Calculated properties

gaseous GeCl(OMe), name: chloro(methoxo)germanium by ωB97M-V//ωB97X-D3(BJ) → Ge 4p share of the extra electron's orbital in the relaxed anion 88 %, Cl 3p share of the extra electron's orbital in the relaxed anion 5 %, root-mean-square radius of the extra electron's orbital in the relaxed anion 2.0 Å
gaseous GeH2MeCl, name: chloro(methyl)germane by ωB97M-V//ωB97X-D3(BJ) (remark: the ion is at best metastable) → Ge 4p share of the extra electron's orbital in the relaxed anion 46 %, Cl 3p share of the extra electron's orbital in the relaxed anion 20 %, Ge 4s share of the extra electron's orbital in the relaxed anion 16 %, H 1s share of the extra electron's orbital in the relaxed anion 12 %, root-mean-square radius of the extra electron's orbital in the relaxed anion 2.1 Å